- tetragonal NaSrBiI2 [No. 129]: r2SCAN+rVV10 magnetic moment 0.00 μB/atom
- InNbF6 [P42/mcm]: r2SCAN+rVV10 magnetic moment 0.00 μB/atom
- ZrCuGe [P63/mmc]: r2SCAN magnetic moment 0.00 μB/atom
- tetragonal TlSeCN [No. 129]: r2SCAN+rVV10 magnetic moment 0.00 μB/atom